## hexagonal GaSn2Y6 (space group P-62m, no. 189)
BEEF-vdW results
remark: doubtful: it includes the strain energy of another functional's geometry
energy of formation: -0.53 eV/atom

## Sc4GeAs2Se (space group P2/m)
r²SCAN results
energy of formation: -1.53 eV/atom

## monoclinic BGaInP3 (space group Cm, no. 8)
HSE results
energy of formation: -0.25 eV/atom

## orthorhombic As2Ga3InSb2 (space group Cmm2, no. 35)
GAM results
energy of formation: -0.16 eV/atom

## tetragonal HfN2Sc (space group P4/mmm, no. 123)
PET-OMat-S (machine-learned potential) results
energy of formation: -1.97 eV/atom

## monoclinic MgSe2 (space group C2/m, no. 12)
MS0 results
remark: doubtful: it relaxed to a cell whose proportions differ from the given one's by over 8%
energy of formation: -0.85 eV/atom

## cubic Ga4MnO8Zn (space group F-43m, no. 216)
r²SCAN results
energy of formation: -2.07 eV/atom

## Pd2AgSn4 (space group R-3m)
MACE-MPA-0 (machine-learned potential) results
energy of formation: -0.32 eV/atom

## GdY3Sc4O12 (space group Pm)
GGA-PBEsol results
energy of formation: -3.63 eV/atom

## rhombohedral potassium hexafluoroiridate(V) (space group R-3m, no. 166)
GGA-PBEsol results
energy of formation: -1.93 eV/atom

## hexagonal Hf8Ti (space group P6/mmm, no. 191)
PET-OMAD-S (machine-learned potential) results
energy of formation: 0.06 eV/atom

## InGa5Al2P2As6 (space group Fmm2)
PET-OMat-S (machine-learned potential) results
energy of formation: -0.37 eV/atom

## rhombohedral CInZr6 (space group R-3, no. 148)
PET-OMAD-S (machine-learned potential) results
energy of formation: -0.34 eV/atom

## trigonal AlPd3Sc2 (space group P-3m1, no. 164)
PET-OMat-S (machine-learned potential) results
energy of formation: -0.91 eV/atom

## tetragonal Ge2MnPt7 (space group I4/mmm, no. 139)
MACE-MPA-0 (machine-learned potential) results
energy of formation: -0.38 eV/atom

## tetragonal AuGaZn4 (space group P4/mmm, no. 123)
r2SCAN+SOC results
energy of formation: -0.07 eV/atom